{"formula": "Cd5S3Se2", "sg": "R-3m", "case": "(11-20) surface, 4.0 Å film", "xc": "r2SCAN+D4", "electron affinity [eV]": 4.21}
{"formula": "InGa2As2Sb(11-20) surface", "sg": "P3m1", "case": "6.3-Å-thick slab", "xc": "LDA", "ionization potential [eV]": 4.92}
{"formula": "ordered Sn0.5Ge0.25Si0.25", "sg": "P3m1", "case": "neutral vacancy on the Sn sublattice (VSn) (site 3 of 4), pure-element reservoirs, 32-atom supercell", "xc": "PBEsol", "E_form [eV]": 2.49}
{"formula": "WMoS3Te", "sg": "P3m1", "case": "N-for-S substitution (NS) (site 3 of 3), on 1 of 12 sublattice sites", "xc": "LDA", "calculated highest occupied to lowest unoccupied eigenvalue gap [eV]": 0.000}